DFT results

Within LDA, monoclinic ordered CsCuCdSe1.5S0.5 [No. 8] (remark: doubtful: the cell and its end members may not have kept one structure) is found to have a ΔH_mix relative to CsCuCdSe2 (Cmme) and CsCuCdS2 (Cmme) of 1.469 meV per atom.
monoclinic ordered CsCuCdSe0.5S1.5 [No. 8] was studied in vdW-DF-cx+U (remark: doubtful: it includes the strain energy of another functional's geometry), where its ΔH_mix relative to CsCuCdSe2 (Cmme) and CsCuCdS2 (Cmme) equals 1.856 meV per atom.